Crystal; Space group; Case; Functional; Remark; Result
isolated neutral Ti–Cs diatomic system; -; lowest electronic state identified; scalar-relativistic r2SCAN; -; "HOMO level at 0.7 Å separation -2.50 eV; HOMO level at 0.8 Å separation -3.51 eV; HOMO level at 0.9 Å separation -3.58 eV; HOMO level at 1 Å separation -3.86 eV; HOMO level at 1.1 Å separation -3.74 eV; HOMO level at 1.2 Å separation -3.60 eV"
Zr(NEtMe)4 adsorbed on amorphous Si3N4 with 4.3 NH2 and 4.3 NH per nm²; -; undissociated, 0.43 molecules/nm²; ωB97M-V//r2SCAN+rVV10; "not checked against measurements; one small patch, and a learned potential made the glass; the surface is metastable, as it has a lower form; a bond of the surface opens"; adsorption energy (negative if bound) -1.78 eV
H/Si(100)-(2×1) at one H per dimer atom; -; reaction Si-H* + EtOH → Si-OEt* + H2 (EtOH = ethanol), cell footprint 1.18 nm², gas pressure set to 10 Pa; transition-state theory on optB88-vdW//r2SCAN+rVV10; "r2SCAN+rVV10 missed its lab check on sticking probabilities; with estimated vibrations"; "log10 of net reaction events per site per second at 150 °C, disregarding competing reactions -11.1; log10 of net reaction events per site per second at 250 °C, disregarding competing reactions -8.9; log10 of net reaction events per site per second at 350 °C, disregarding competing reactions -7.4; log10 of net reaction events per site per second at 450 °C, disregarding competing reactions -6.2"
a-SiO2 with a surface OH coverage of 4.1 per nm²; -; "tetrakis(dimethylamido)hafnium adsorbed on a full inhibitor layer of (3-aminopropyl)triethoxysilane (bound by APTES + H* → SiC7H18NO2* + C2H6O; 1.4 per nm²), simulation cell cross-section 1.45 nm²"; transition-state theory on ωB97M-V//r2SCAN+rVV10; "not checked against measurements; one patch of a glass that a learned potential made; the slab has a lower form; with estimated vibrations"; "Arrhenius activation energy for molecular desorption (250 °C) 0.75 eV; common logarithm of k_des in s⁻¹ for the molecularly adsorbed species leaving intact at 150 °C 10.2; common logarithm of k_des in s⁻¹ for the molecularly adsorbed species leaving intact at 250 °C 11.9; common logarithm of k_des in s⁻¹ for the molecularly adsorbed species leaving intact at 350 °C 13.0"
a-Al2O3 with a surface OH coverage of 7.2 per nm²; -; reaction butanal → butanal* (bound by its C and its O), cell footprint 1.11 nm², gas pressure set to 10 Pa; transition-state theory on rev-vdW-DF2//r2SCAN+rVV10; "this method missed its lab check on sticking probabilities; includes a surface proton's move; one patch of a glass that a learned potential made; the slab has a lower form; with estimated vibrations"; log10 of the rate constant from the adsorbed state in s⁻¹ at 250 °C 7.1
monoclinic (P21/c) Hf0.5Zr0.5O2 with Pb on 3.12% of the cation sites and compensating vacancies on 1.56% of the O sites; -; stress-free, one quasi-random Zr16Hf15PbO63 cell; r2SCAN+rVV10; -; "density ρ 8.002 g cm⁻³; effective IR-active phonon frequency 340 cm⁻¹"
polar orthorhombic (Pca21) ZrO2 with Y on 6.25% of the cation sites and compensating vacancies on 1.56% of the O sites; -; (001) film at +2% biaxial strain, one quasi-random Zr30Y2O63 cell, single domain, axis 1 the long one and 3 along the polarization as counted from fluorite; LDA; not checked against measurements; effective piezoelectric coefficient d33,f of a clamped film along the film normal -6.39 pm/V
Ge–Ge bond cleavage by water in the Ge cluster model GeH(GeH3)F-GeH3 in the aqueous phase; -; in neat water with 3 additional explicit waters, associative route; ωB97M-V/SMD//B3LYP-D4; "this method missed its lab check; in ωB97M-V/SMD it lies below a neighboring minimum, so is no barrier from that side"; free energy of the H-transfer transition state TS3 relative to the isolated reactants at 25 °C 133.4 kJ/mol
amorphous indium gallium zinc oxide with an atomic ratio of In:Ga:Zn = 4:2:3; -; "O atom (bonded to 2 Ga and 1 Zn; 1.50 Å from the defect) at interstitial H (charge +1; as a hydroxyl; nearest metals Zn at 2.5 Å, Zn at 2.5 Å, In at 2.5 Å, Ga at 2.8 Å and Ga at 2.8 Å)"; r²SCAN; "not checked against measurements; a learned potential made the glass; without the cell's charged background, about 0.2 eV higher per unit of positive charge; with the core hole its sign may differ"; "O 1s XPS binding energy shift (initial-state approximation) referenced to the mean of all O sites in the defect-free film -0.08 eV; defect-induced initial-state shift in the O 1s binding energy of the same atom 0.32 eV"
Ti2N; P42/mnm; dissolved Co, rich limits set by the pure elements or spontaneous vacancies, ignoring other compounds; RPBE on r2SCAN geometries; the same calculation in r2SCAN missed its lab check; "equilibrium E_a for Ti-vacancy-assisted diffusion from the ground-state site, Ti-rich 5.71 eV; equilibrium activation energy for diffusion by the Ti vacancy mechanism, relative to its most stable site (N-rich limit) 3.40 eV"
Al-terminated θ-CuAl2(110) with a flat, clean surface; -; termination with the outermost layer 0.77 Å above the (Cu) layer beneath it, primitive surface unit cell; r²SCAN; not checked against measurements; interband reflection fraction for electrons 0.17
B-doped wurtzite GaN with B on 4.17% of cation sites; -; σ = 0, Ga46B2N48 SQS (one configuration), homogeneous P reversal, wurtzite → h-BN-like → inverted wurtzite; r2SCAN+rVV10; -; "transition-state volume per cation 22.18 Å3; transition-state c/a ratio 1.490; computed VBM–CBM gap (at the transition state) 2.10 eV"